Computed values

[r2SCAN] grain boundary diffusion of C in bcc Mo along the Σ3(111)[1-10] symmetric tilt boundary (remark: this method missed its lab check): energy of the substitutional C above the most stable state of C there = 1.28 eV, energy of the interstitial C above the most stable state of C there = 0.00 eV